Computed values

Crystal; Symmetry; Case; Functional; Remark; Result
BaF6Re; R-3m; (11-20)-oriented surface, t_film = 11.2 Å; HSE06 hybrid DFT; -; ionization energy 6.9 eV
La3Al2Sn2; Immm; -; WC; -; near-Fermi-level density of states (DOS, window half-width ≈ 0.2 eV) 0.933 states/eV per atom
Al5Au5Sr2; Pmmm; Cu_Au center (next to 6 Al), 1-in-10 replacement; GGA-PBEsol; -; near-Fermi-level density of states (DOS, window half-width ≈ 0.4 eV) 0.374 states/eV per atom
C3Hf6N2O; P-1; neutral V_C center (site 2 of 2), 36-atom supercell, referenced to the pure elements; HSE06 hybrid DFT; doubtful: it includes the strain energy of another functional's geometry; formation enthalpy 2.8 eV